Simulation summary

* CH3OH(ads) → CH3(ads) + OH(ads) on ZrSi2(021) (Si termination, axis order c < a < b): r2SCAN+rVV10//rev-vdW-DF2 (remark: not checked against measurements) reaction energy at infinite separation of the adsorbed species -2.51 eV
* amorphous In-Ga-Zn oxide (In:Ga:Zn = 5:1:6), O atom (bonded to 3 In and 1 Zn; 2.83 Å from the defect) at interstitial H (charge +1; as a hydroxyl; nearest metals Zn at 2.4 Å, In at 2.5 Å, In at 2.6 Å, In at 2.7 Å and In at 3.0 Å): r²SCAN (remark: not checked against measurements; a learned potential made the glass; the structure isn't a minimum in HSE06; without the cell's charged background, about 0.2 eV higher per unit of positive charge; with the core hole its sign may differ) O 1s binding energy shift in the initial-state approximation, relative to the O mean in the pristine film 0.07 eV, ΔEB(O 1s, initial state) with respect to the same site in the defect-free cell 0.11 eV
* reaction Ni(iPr-amd)2(g) + SiH2Cl2(g) → NiSi(s) + 2 CH3CH(CH3)NCHCH3(g) + 2 CH3CN(g) + C2H2(g) + 2 H2(g) + 2 HCl(g), iPr-amd: N,N'-diisopropylacetamidinate: RPBE//rev-vdW-DF2 (remark: this method missed its lab check, putting depositions too far uphill) electronic energy of reaction 3.94 eV, thermodynamic driving force as ΔG of reaction at 200 °C, each gas at 1 bar -2.11 eV, thermodynamic driving force as ΔG of reaction at 300 °C, each gas at 1 bar -3.18 eV, thermodynamic driving force as ΔG of reaction at 400 °C, each gas at 1 bar -4.26 eV
* wurtzite aluminum nitride, pair made of a lithium dopant on an aluminum site and a missing nitrogen atom (LiAl–VN), charge +2, spin 1/2, about Cs symmetry, nucleus: N with 3 Al at 1.88 to 1.90 Å and 1 Li at 2.20 Å, with the most spin: DD-PBE0 on HSE06 geometries ¹⁴N Fermi contact hyperfine constant 18.4 MHz, ¹⁴N dipolar HFCC A_dip (A∥ = A_iso + 2A_dip) 33.2 MHz, ¹⁴N nuclear quadrupole coupling constant 5.36 MHz, spin density integrated over the atom's Voronoi cell 0.704 electrons
* Ge dangling bond back-bonded to three Ge atoms near the HfO2/Ge(001) interface, 0.7 Å into the Ge from interface 2, the lower (001) face of Ge against HfO2, total charge 0, reaction: Ge-H → bare Ge + H on a nearby anion: r²SCAN (remark: one path at one site in one model; only H's modes are counted; not checked against measurements) ΔZPE of the forward barrier for H -0.079 eV, ZPE correction to Ea,fwd with D in place of H -0.056 eV, change in reverse barrier height due to zero-point energy, H case -0.188 eV, ZPE(transition state) − ZPE(final state) for deuterium -0.133 eV, reaction ZPE change, products minus reactants, with ¹H 0.109 eV, change in reaction energy due to zero-point energy, deuterated 0.077 eV
* ligand redistribution TiBr4(g) + Ga(CH3)3(g) → Ti(CH3)Br3(g) + Ga(CH3)2Br(g): ωB97X-D3(BJ) ΔS of reaction at 1 bar and 298 K 18.7 J/(mol K), zero-point energy correction to the reaction enthalpy -0.4 kJ mol⁻¹
* atomic Br adsorbed on Al-terminated D023-ZrAl3(110): detailed balance with unit sticking on RPBE//rev-vdW-DF2 (remark: the same calculation in rev-vdW-DF2 missed its lab check on binding energies) log10 of the desorption rate constant in s⁻¹ at 200 °C -19.9, log10 of the desorption rate constant in s⁻¹ at 300 °C -14.0, log10 of the desorption rate constant in s⁻¹ at 400 °C -9.9
* one fluorine atom introduced into the amorphous W36Si14N50 structure, in one cell, at the most stable site, with nearby atoms Si 1.64, W 2.22, N 2.58 Å away: r²SCAN (remark: a most stable site has a host atom moved to another place, and a lower one may have been missed; a learned potential made the glass) Bader atomic charge q(F) -0.86 e, approximate partial volume of F 9.1 Å³, maximum host-atom displacement d_max (found for nitrogen) 2.05 Å
* niobium disilicide (NbSi2) in #180, tantalum diffusion by exchange with a vacancy, substitutional on the Nb site, paired with V_Nb: PBEsol on r2SCAN geometries (remark: not checked against measurements) impurity–vacancy binding energy (positive if attractive) 0.00 eV
* the gas-phase ligand exchange CoCl2 + Zn(C2H5)2 → Co(C2H5)Cl + Zn(C2H5)Cl: collision-limit rate theory on ωB97M-V//ωB97X-D3(BJ) (remark: not checked against measurements; no saddle was found, and the real rate may be far lower; the pair may be trapped as a complex) log10 of an upper bound on the fraction of collisions that lead to reaction at 100 °C in the high-pressure limit -0.3, log10 of an upper bound on the fraction of collisions that lead to reaction at 200 °C in the high-pressure limit -0.2, log10 of an upper bound on the fraction of collisions that lead to reaction at 300 °C in the high-pressure limit -0.1, log10 of an upper bound on the fraction of collisions that lead to reaction at 400 °C in the high-pressure limit -0.1
* otherwise bare InN(11-20), reaction CH3* + H* → CH4(g) (recombinative desorption) at two bonded surface atoms (In-CH3 and N-H), 1.40 nm² slab cell: r2SCAN+rVV10 (remark: the surface rearranged as it relaxed) zero-point correction to ΔE_rxn, to the separated products -0.05 eV
* Ni at the [1-100](11-24) STGB in hcp Ru (tilt axis [1-100], boundary plane (11-24)), most favorable interstitial site, 1 solute per 0.65 nm² of boundary: r²SCAN (remark: this method missed its lab check) segregation energy ΔE_seg from a bulk Ru substitutional site (negative if bound) -0.12 eV
* oxygen vacancy with incorporated hydrogen near the interface between amorphous Al2O3 and the amorphous SiO2 beneath it, in the amorphous Al2O3, 2.6 Å away from interface 1: TASK (remark: one site in one model; one charge is only metastable; the glass itself may hold the carrier; the passivant doesn't stay bonded at the defect; the same calculation in HSE06 missed its lab check) E(+2/+1) − EV, with EV of amorphous Al2O3 -0.06 eV
* Si30C10O55H30 model of organosilicate glass (SiCOH) with a methyl-to-silicon ratio of 1:3, reaction Si-CH3 + H2S → Si-SH + CH4 of one molecule with one Si-CH3 bond, minimum over the sampled bonds of this type: r2SCAN on r2SCAN+rVV10 geometries (remark: the same calculation in r2SCAN+rVV10 missed its lab check on reaction energies; the glass is a bond-switching model) overall reaction energy from the separated molecule and glass to the reacted glass and gaseous by-product (negative if exothermic) -0.64 eV
* monoclinic zirconium dioxide, pair made of a lanthanum dopant on a zirconium site and a tantalum dopant on a zirconium site (LaZr–TaZr), lowest formation energy configuration for each q: HSE06 (remark: the supercell may bias an open shell's anisotropy; not checked against measurements) (0/-1) charge transition level above the VBM at -1.5% hydrostatic volume change 4.798 eV, (0/-1) charge transition level above the VBM at +1.5% hydrostatic volume change 4.748 eV, CTL (0/-1) referenced to the valence band edge, +2% in-plane biaxial strain on (001) 4.660 eV, (0/-1) charge transition level above the VBM at -1% strain under uniaxial stress along [100] 4.808 eV, (0/-1) charge transition level above the VBM at +1% strain under uniaxial stress along [100] 4.721 eV
* the gas-phase addition MoO2(acac)2 + BH3 → MoH(O)(BH2O)(acac)2, acac: acetylacetonate: r2SCAN-D4//ωB97X-D3(BJ) (remark: not checked against measurements) ΔH_rxn at 298 K -60.0 kJ mol⁻¹
* 4H-silicon carbide in #186, pair made of a chlorine dopant on a carbon site and a phosphorus dopant on a silicon site (ClC–PSi), 4H polytype, charge -1, spin 1/2, on the hexagonal site of C and the quasi-cubic site of Si, about C1 symmetry, nucleus: C with 4 Si at 1.83 to 1.89 Å, 1.83 Å from the atom with the most spin: HSE06 ¹³C hyperfine A-tensor eigenvalue closest to zero 24.5 MHz, principal ¹³C hyperfine coupling constant of intermediate magnitude 24.9 MHz, largest-magnitude principal value of the ¹³C hyperfine tensor 32.3 MHz, core-polarization contribution to the ¹³C isotropic hyperfine coupling constant -1.04 MHz
* zinc-blende aluminum arsenide, chromium dopant on an aluminum site (CrAl), q = -1, spin state 2S = 4: PBEsol (remark: from a small supercell, whose images affect the defect strongly; sensitive to a small gap between the defect's levels) longitudinal force constant ΦL(Cr–As) for the 4 As atoms nearest to Cr 5.9 eV/Å²
* CH3CH2I* dissociation to C2H5* + I* on I/Ir(111) with an initial coverage of 4.8 I atoms/nm², simulation cell of 1.03 nm² in the surface plane: RPBE//rev-vdW-DF2 (remark: not checked against measurements) reaction energy at infinite separation of the adsorbed species -0.19 eV
* amorphous indium gallium zinc oxide with an atomic ratio of In:Ga:Zn = 2:3:1, O atom (bonded to 2 In and 1 Ga; 2.56 Å from the defect) at an O vacancy holding one H (charge +1; as H on metal; the missing O was bonded to 2 In, 1 Ga and 1 Zn; nearest metals Ga at 2.1 Å, In at 2.2 Å, Zn at 2.3 Å, In at 2.9 Å and Ga at 3.5 Å): HSE06 on r2SCAN geometries (remark: such values missed their lab check; a learned potential made the glass) ¹⁷O quadrupolar coupling constant C_Q -3.24 MHz
* aqueous oxidation of the Si-H bond of Si(SiH3)2F-H (a cluster model of silicon) by peracetic acid with HF, 1 mol dm⁻³ preassociated etchant, 3 further water molecules treated explicitly, oxidation in more than one elementary step: ωB97M-V/C-PCM//B3LYP-D4 (remark: this method missed its lab check; in ωB97M-V/SMD it lies below a neighboring minimum, so is no barrier from that side) ΔG‡(TS1) vs. separated reactants (Si–O formation + H transfer, 25 °C) 42.2 kJ mol⁻¹
* hexagonal lanthana in #164, pair made of a nitrogen dopant on an oxygen site and a silicon dopant on a lanthanum site (NO–SiLa), charge +1, spin 1/2, on the O site with 6 La at a mean 2.73 Å, about Cs symmetry, nucleus: Si with 4 O at 1.65 to 1.68 Å, part of the defect, 3.62 Å from the atom with the most spin: DD-PBE0 on HSE06 geometries (remark: this charge is never the stable one; the isotropic part lacks core polarization) isotropic HFCC of ²⁹Si 0.85 MHz, ²⁹Si anisotropic HFCC A_aniso (A∥ = A_iso + 2A_aniso) -0.37 MHz
* boron nitride (BN) in #216, pair made of a carbon dopant on a boron site and an interstitial hydrogen atom (C_B–H_i), charge -1, spin 1/2, about Cs symmetry, nucleus: N with 1 C at 1.44 Å and 3 B at 1.53 to 1.61 Å, 1.44 Å from the atom with the most spin, mean of 2 alike: r2SCAN on HSE06 geometries (remark: this charge is never the stable one; in a test radical the isotropic part was over 25% off the all-electron value) ¹⁴N Fermi contact hyperfine constant 10.4 MHz, ¹⁴N dipolar HFCC A_dip (A∥ = A_iso + 2A_dip) 1.81 MHz
* wurtzite AlN with Zn on 4.17% of the cation sites and O on 4.17% of the anion sites, stress-free, one quasi-random Al46Zn2N46O2 cell, uniform polarization reversal through the layered hexagonal structure: r2SCAN+rVV10 (remark: not checked against measurements) polarisation switching barrier 224.8 meV per formula unit, ΔE between final and initial polarization states, E_final − E_initial, with dopants kept on their original sites -0.8 meV per formula unit
* F-substituted m-WO3(001), initially bare, with 5.5 O per nm² removed and 2 F added for each, lateral cell area of 1.08 nm²: r2SCAN+rVV10 (remark: a rebuilt layer, which a real surface needn't reach) Bader charge state (average net charge) of newly added F attached to 1 W -0.60 e, average F–W bond length of added F bonded to 1 W 1.855 Å
* reaction Ti(C6H6)2(g) + 2 SiCl4(g) + 7 H2(g) → TiSi2(s) + C6H6(g) + 3 C2H4(g) + 8 HCl(g): optB88-vdW//rev-vdW-DF2 (remark: this method missed its lab check, putting depositions too far uphill) electronic energy of reaction 5.53 eV, thermodynamic driving force as ΔG of reaction at 200 °C, each gas at 1 bar 3.84 eV, thermodynamic driving force as ΔG of reaction at 300 °C, each gas at 1 bar 3.39 eV, thermodynamic driving force as ΔG of reaction at 400 °C, each gas at 1 bar 2.96 eV
* a-Si3N4 with F and NH in a rearranged structure, after HF adsorption at 0.9 per nm², removal of one surface atom as NH3(g), lateral cell area of 1.16 nm²: RPBE//r2SCAN+rVV10 (remark: not checked against measurements; a rebuilt layer, which a real surface needn't reach; an upper bound; one patch of a glass that a learned potential made) E_removal (easiest site found, any ligands from the surface) 4.08 eV
* antipolar orthorhombic (Pbca) Hf0.5Zr0.5O2 doped with 12.5 cat.% Ti, in-plane lattice fixed to the polar phase's (111) plane at 0% biaxial strain, most stable orientation of this phase, one Hf14Zr14Ti4O64 special quasirandom structure: r²SCAN (remark: not checked against measurements) film energy relative to the polar orthorhombic phase (Pca2_1) film -2.0 meV per formula unit
* an O vacancy near the interface of HfSiO4 on Si(001), 7.1 Å into the amorphous HfSiO4 from interface 1, the upper (001) face of Si against HfSiO4, total charge 0, reaction: the O vacancy + H2 → 2 H on its cations: RPBE + transition-state theory with a kT/h prefactor (remark: one path at one site in one model; not checked against measurements) order of magnitude, log10(k/s⁻¹), of the forward rate with zero-point vibrational energy correction at 125 °C 3.3, order of magnitude, log10(k/s⁻¹), of the forward rate with zero-point vibrational energy correction at 400 °C 7.5, common logarithm of the zero-point-corrected back-reaction rate in s⁻¹ at 125 °C 2.1, common logarithm of the zero-point-corrected back-reaction rate in s⁻¹ at 400 °C 6.8
* bare Si0.25Ge0.75(001)-2×1, band of the Si-Si stretch of SiH bonded to two Cl and Si (mixed with the symmetric Si-Cl stretch of Cl bonded to Si; motion of the slab's own bonds; one mode per cell) at the reacting site after the step SiH2Cl2(g) → SiHCl2* + H* (at the two atoms of one dimer (bare Si and bare Si)), lateral cell size 2.5 nm²: rev-vdW-DF2 (remark: the product may have lower forms) average interatomic distance in the bonds that stretch 2.327 Å
* alpha-quartz silica, pair made of a carbon dopant on an oxygen site and a missing oxygen atom (CO–VO), M_tot = 0 μ_B at q = +2, M_tot = 1 μ_B at q = +1: HISS (remark: an unsure charge correction; this method missed its lab check) charge-state transition level (+2/+1) referenced to the VBM 1.66 eV, charge-state transition level (+2/+1) under the CBM 7.31 eV
* adsorbate-free InAs(110), etch step CH3Cl(g) → CH3 (on 1 As) + Cl (on 1 In) (CH3Cl breaking its C-Cl bond), periodic slab with a lateral area of 1.57 nm²: rev-vdW-DF2//r2SCAN+rVV10 (remark: not checked against measurements) forward barrier from the adsorbed state 0.53 eV, TS energy relative to isolated reactants 0.06 eV, reverse activation energy 1.37 eV